First-principles data

According to HLE17, rhombohedral ordered Ge0.8Sn0.2Te (R-3m) has a hole mass (harmonic mean over directions) of 0.075 m_e. At the PBEsol+D3(BJ) level, CaTlO6Br (P312) (remark: doubtful) shows a hole mass (harmonic mean over directions) of 4.168 m_e.